We ran DFT-PBEsol on Gd,F-codoped polar orthorhombic Hf0.5Zr0.5O2 (Pca2₁) with Gd on 12.5% of cation sites and F on 6.25% of anion sites (zero pressure, single Hf14Zr14Gd4O60F4 SQS realization, uniform (no nucleation or domain walls) switching via Pbcm with through-plane O displacement past the cations) (remark: not checked against measurements) and found that its polarization reversal barrier is 140.8 meV per formula unit, its ΔE between final and initial polarization states, E_final − E_initial, with dopants kept on their original sites is 1.9 meV per formula unit and its Psp (half the switching charge along c) is 64.1 μC/cm².
We ran transition-state theory on RPBE//r²SCAN+rVV10 on the etch step *ReF4 + *F → ReF5(g) (the Re is an adatom, and takes F from the terrace) on Re(0001) with 8.6 F per nm² on its terrace (1.05 nm² cell) (remark: not checked against measurements; the products lie above the transition state; the reference surface relaxed to a lower form; the surface rearranged as it relaxed) and found that its log10 of the rate constant for crossing the barrier (in s⁻¹) at 25 °C is 2.7, its log10 of the rate constant for crossing the barrier (in s⁻¹) at 250 °C is 6.8 and its log10 of the rate constant for crossing the barrier (in s⁻¹) at 600 °C is 8.9.
We ran DFT-HSE06 on a Tc substitutional on In in bixbyite In2O3 (at the In site with 6 O neighbors (average distance 2.19 Å), spin moment 2 μB in the +2 charge state and 3 μB in the +1 charge state, with the +1 charge state in a metastable structure) and found that its (+2/+1) charge transition level above the VBM is 1.63 eV and its (+2/+1) charge transition level below the CBM is 0.97 eV.
When the reaction AlCl3 → AlCl2* + Cl* (dissociative adsorption) on clean Al(111) (1.10 nm² slab cell) is calculated with r²SCAN+rVV10, the zero-point energy correction to the activation energy from the adsorbed state is -0.02 eV, the ZPE correction to the transition state energy, referenced to the separated reactants is -0.02 eV, the change in the pre-reaction adsorption energy on including ZPE is 0.00 eV and the zero-point energy correction to the reaction energy from the separated reactants to the product is -0.01 eV.
We ran r²SCAN+rVV10 on one H2O molecule in La2Si2O7 in the amorphous state (at one cell's bottleneck, in a ring of 3 La, 1 Si and 4 O atoms, centred 1.66 Å from the nearest atom of the undisturbed glass, closest contact H to O 1.40 Å) (remark: not checked against measurements; a learned potential made the glass; bonds of the glass change; for the intact gas, which may also react with the glass) and found that its permeation barrier (highest point on the lowest-barrier path through the glass, relative to the free gas) is 0.71 eV and its ΔE_ZPE for the barrier to permeation is 0.11 eV.
We ran ωB97M-V//ωB97X-D3(BJ) on the gas-phase addition Mo((CH3)3CN)2Cl2 + H2O → Mo((CH3)3CNH)((CH3)3CN)(OH)Cl2 (remark: not checked against measurements) and found that its singlet TS enthalpy relative to isolated reactants (T = 298 K) is 43.5 kJ/mol.
We ran DD-r²SCAN on Ir on Sn's site in rutile SnO2 (space group P42/mnm) (in its lowest form at each charge) (remark: the supercell may bias an open shell's anisotropy; not checked against measurements) and found that its biaxial strain coefficient of the formation energy ((001) plane, tensile strain positive) in charge state +2, Fermi energy at the valence-band maximum is 140 meV/% and its rate of change of formation energy with axial tensile strain, stress applied along [100] only, charge +2, electron chemical potential at the valence band maximum is 28 meV/%.
When a F substitutional on C complexed with a Ge substitutional on Si in 4H-SiC (ground-state configuration in each charge state) is calculated with DFT-r2SCAN (remark: not checked against measurements), the lowest principal value of the force dipole tensor at defect charge q = 0 (positive when it dilates the crystal) is -2.6 eV, the middle principal value of the elastic dipole tensor Pij at q = 0 (positive = expands the crystal) is 15.9 eV and the elastic dipole tensor, max. principal value (q = 0, > 0 for expansion) is 23.8 eV.
When the etch step (*Ge)GeF3 + Br(g) → *Ge• + GeBrF3(g) (Br• breaking the last Ge-Ge back bond; once the site has reacted with 2 F2) on Ge(100)-(2×1) slab fully F-capped at the dimers, one F per dimer atom (lateral cell area of 1.28 nm²) is calculated with HSE06-D3(BJ)//r²SCAN+rVV10 (remark: not checked against measurements; other bonds change too), the desorption energy of the product molecule is 0.65 eV.
When P on Si's site near the interface of SiO2 on Si(001) (model 3) (1.5 Å into the amorphous SiO2 from interface 2, at a site bonded to 4 O, Fermi level at the VBM of Si, against black P and Si) is calculated with DFT-HSE06 (remark: one site in one model; includes a wider rearrangement of the stack; not checked against measurements), the E^f (q = 0) is 4.34 eV.
We ran harmonic transition-state theory on r²SCAN+rVV10//rev-vdW-DF2 on the reaction Ru(cymene)(chd)* → Ru(chd)* + cymene* on Ru(0001) precovered with 5.0 O per nm² (1.59 nm² cell, chd: 1,3-cyclohexadiene, cymene: p-cymene) (remark: the same calculation in rev-vdW-DF2 missed its lab check on clean surfaces' barriers; any barrier to entering the layer is left out; DFT didn't follow the whole path; may be too fast, as any rise to the separated fragments isn't counted) and found that its log10(reaction probability per collision from the gas) at 300 °C, site blocking by the layer ignored is 0.0.
When Ga-site In in the core of the 90° Ga-core Shockley partial in GaP (space group F-43m, no. 216) (Burgers vector 1/6⟨112⟩, line along ⟨110⟩, glide plane (111), core structure: glide set, with the double-period reconstruction, one defect per 15.4 Å of line) is calculated with dielectric-dependent r²SCAN hybrid on r²SCAN geometries (remark: the same calculation in r2SCAN missed its lab check in Si), the segregation energy to the dislocation for charge state 0, sign chosen so that positive means attraction is 0.32 eV.
When the ScCl2 + GeH3Cl abstraction channel of the gas-phase ScCl3 + GeH3 reaction is calculated with ωB97M-V//ωB97X-D3(BJ) (remark: this method missed its lab check on transition metals' reaction enthalpies), the enthalpy of reaction at 298 K is 78.5 kJ/mol, the molar Gibbs energy change on reaction at 100 °C and a pressure of 1 bar is 81.5 kJ/mol, the molar Gibbs energy change on reaction at 200 °C and a pressure of 1 bar is 82.4 kJ/mol, the molar Gibbs energy change on reaction at 300 °C and a pressure of 1 bar is 83.4 kJ/mol and the molar Gibbs energy change on reaction at 400 °C and a pressure of 1 bar is 84.3 kJ/mol.
We ran rev-vdW-DF2//r²SCAN+rVV10 on the reaction PH3(g) → PH2* + H* (dissociative adsorption; PH2 goes to the In rest atom and H to the In adatom) at an adatom and the nearest rest atom (bare In and bare In) on clean InN(0001)-(2×2) with In adatoms (1.30 nm² slab cell) (remark: r2SCAN+rVV10 missed its lab check on barriers; its electronic state is in doubt; the surface has already gained unpaired spins) and found that its barrier height referenced to the adsorbed state is 0.68 eV.
We ran DFT-HSE06 on interstitial Ni in HfSiO4 (space group I41/amd) (remark: a lower state may be missing; less sure for a partly filled d or f shell; a charge may not be stable; the host's gap may be too narrow; this method missed its lab check) and found that its (+3/+2) charge transition level above the VBM is 0.27 eV and its (+3/+2) charge transition level below the CBM is 6.98 eV.
We ran HSE06 ΔSCF on r²SCAN+rVV10 geometries on an Al atom (in CH3AlCl; bonded to C and Cl, and to 2 O of the surface) of the adsorbed product of the step O-H* + AlMe2Cl → O-AlMeCl* + CH4 on hydroxylated hexagonal La2O3(0001), with 10.0 OH per nm² (coverage 0.83 per nm²) (remark: its lab check passed, but had no case like this; one of several forms of this termination; the surface is metastable, as it has a lower form; its calibration, in a metal, may not carry over; the product may have lower forms; a little less sure, as it converged slowly) and found that its Al 2p3/2 BE (vs. E_vac of the adsorbate-free surface, one-point calibration to experiment) is 77.15 eV.